Computed values

Q: What does DFT (PBEsol) give for Ag on C's site in 3C-SiC (space group F-43m) (charge +3) (remark: from a small supercell, whose images affect the defect strongly)?
A: The direction-independent on-site spring constant k of silver is 12.4 eV/Å².

Q: What does DFT (PBEsol) give for an Ag-on-Al substitution in α-Al2O3 (space group No. 167) (net charge -2, off-centre Ag in the optimised geometry)?
A: The minimum principal value of the onsite force-constant tensor Φii of the silver atom is 4.7 eV/Å², the middle eigenvalue of the on-site force-constant matrix of Ag is 17.8 eV/Å² and the maximum principal value of the onsite force-constant tensor Φii of the silver atom is 17.8 eV/Å².